Simulation summary

| Compound | Space group | System | Method | Result |
|---|---|---|---|---|
| HfTaB4 | Immm | - | DFT-r2SCAN | density ρ 11.79 g/cc; decomposition energy ΔE_d (compound minus competing phases) 23 meV atom⁻¹; cohesion energy 7.40 eV/atom; DOS at E_F 0.21 per eV per atom |
| MgZnAlO2(BO3) | Pbam | - | DFT-r2SCAN | magnetization M 0.00 μ_B/atom |
| Cs2W2O7 | P21/c | - | r²SCAN+U+rVV10 | density ρ 6.80 g/cc; decomposition energy ΔE_d (compound minus competing phases) -4 meV atom⁻¹ |
| Zr2SbO3 | P4/nmm | - | DFT-r2SCAN | bulk elastic modulus 161 GPa |
| Rb2Rh4SiAs3 | P4mm | - | DFT-r2SCAN | density ρ 6.11 g/cc; decomposition energy ΔE_d (compound minus competing phases) 31 meV atom⁻¹; cohesion energy 4.35 eV/atom; DOS at E_F 0.20 per eV per atom |
| Co2ZrGe | Fm-3m | elements: metals | DFT-r2SCAN | lowest E_f (antisite pair) 3.00 eV |
| Ca2BiTaO6(20-25) slab | R3 | - | DFT-r2SCAN | specific surface energy 1.04 J m-2 |
| BiInSn6Te8 | R3m | - | DFT-r2SCAN | volume 33.1 Å^3/atom |
| Ba2Ti3NbAs4O2 | Cmmm | - | DFT-r2SCAN | magnetization M 0.00 μ_B/atom |
| Pa2GeO6 | Cc | (100) surface | r²SCAN+rVV10 | specific surface energy 0.29 J m-2 |
| Rb2Ga2Se3 | C2/m | - | r²SCAN+rVV10 | volume 29.4 Å^3/atom |
| Mn13Pt6Sb13 | R3 | - | DFT-r2SCAN | computed energy band gap 0.00 eV |